First-principles data

[HSE06@PBE] In₂AlP₂Sb (#44), +1.5% biaxial strain parallel to (100): computed direct band gap = 0.685 eV